Computed values

When Si [Fd-3m, No. 227] (uniaxial strain ⊥ (100), zero transverse strain) is calculated with RPBE, the true stress at 18% elongation is 21.1 GPa, the true stress at 21% elongation is 23.1 GPa, the true stress at 24% elongation is 24.4 GPa, the true stress at 27% elongation is 25.3 GPa, the true stress at 30% elongation is 25.6 GPa and the true stress at 33% elongation is 25.5 GPa.

We ran RPBE on an ordered alloy with gallium at a site fraction x = 1/4 on the aluminum sublattice of AlN [P63mc, No. 186] (hexagonal wurtzite, P3m1-symmetric Al3GaN4 cell with no net charge, containing pure Ga (0001) atomic layers, stretched along [0001], free of lateral and shear stress) and found that its true stress at 14.1% elongation is 32.7 GPa, its true stress at 14.6% elongation is 32.7 GPa, its true stress at 15% elongation is 32.5 GPa, its true stress at 15.6% elongation is 32.1 GPa, its true stress at 16.2% elongation is 31.5 GPa and its true stress at 17.5% elongation is 28.5 GPa.